Computed values

MgLaCuP2 (P3m1) by DFT-HSE06 => bulk modulus 79 GPa
PdRhTa2 (P4/mmm) by DFT-PBEsol => bulk modulus 243 GPa